{"compound": "monoclinic Ir₂Zr₃Si₄", "space_group": "C2/m", "method": "r2SCAN-L", "calculated band gap [eV]": 0.0}
{"compound": "hexagonal Al₃Ti₄", "space_group": "P6/mmm", "method": "HSE06", "calculated band gap [eV]": 0.0}
{"compound": "monoclinic ordered Y₂S₀.₅Te₂.₅", "space_group": "C2/m", "method": "HSE06", "calculated band gap [eV]": 0.0}
{"compound": "Rb8SeSTe2", "space_group": "P2/m", "method": "HSE06", "calculated band gap [eV]": 2.6}
{"compound": "monoclinic Cd₄Mg₂Se₂S₃Te", "space_group": "Cm", "system": "+5.4% [100]/[010] shear strain", "method": "PBE0-1/3", "calculated band gap [eV]": 3.0}
{"compound": "rhombohedral SnCrS₂", "space_group": "R3̄m", "system": "↑↑ spin arrangement", "method": "PBEsol", "calculated band gap [eV]": 0.0}
{"compound": "rhombohedral Mg₅SSeTe₃", "space_group": "R3m", "method": "LAK", "calculated band gap [eV]": 2.5}
{"compound": "tetragonal Ba₂OTe", "space_group": "P4/nmm", "method": "r2SCAN", "calculated band gap [eV]": 2.2, "experiment": "optical gap 3.0 eV (approximate value)"}
{"compound": "trigonal Ta₂Li₂SeTe₃", "space_group": "P3m1", "method": "PBEsol", "calculated band gap [eV]": 0.5}
{"compound": "AlSnSb", "space_group": "P-3m1", "system": "on the lattice of AlGeSb", "method": "HSE06", "calculated band gap [eV]": 0.8}
{"compound": "tetragonal LuTeSe₂O", "space_group": "P4/nmm", "method": "LDA", "calculated band gap [eV]": 0.0}
{"compound": "wurtzite MgSe", "space_group": "P6₃mc", "system": "[11̄00] axis strained uniaxially by -1.5%", "method": "HSE06@PBE", "calculated band gap [eV]": 3.6, "experiment": "unstrained MgSe (zinc blende, F-43m): band gap 4.05 eV (300 K)"}
{"compound": "Sc2BiSe", "space_group": "R3m", "method": "LDA", "calculated band gap [eV]": 0.0}
{"compound": "rhombohedral Ba₃SiS₄O", "space_group": "R3m", "system": "external pressure of 0.5 GPa", "method": "DD-PBE0", "calculated band gap [eV]": 4.5}
{"compound": "monoclinic Sn₄Ga₃AlS₄", "space_group": "Pm", "system": "external pressure of 3 GPa", "method": "HSEsol", "calculated band gap [eV]": 0.0}
{"compound": "pseudocubic Si3P4", "space_group": "P-43m", "method": "SCAN", "calculated band gap [eV]": 0.7}